Computed values

## SrAg2Au [I4/mmm]
PBEsol results
density ρ: 9.90 g cm⁻³
energy relative to the most stable decomposition products: 177 meV per atom
DOS at the Fermi level: 0.37 per eV per atom